Simulation summary

DFT-r2SCAN predicts that lithium osmium oxide (Li2OsO4) [P-421m] has a maximum spin polarization of the current over all directions of 0.0 %, a largest altermagnetic splitting between spin-up and spin-down bands of 0.00 eV, an average altermagnetic spin splitting of 0.000 eV and an altermagnetic (AM) stabilisation energy ΔE = min(E_non-AM) − min(E_AM) of 0.0 meV per magnetic atom.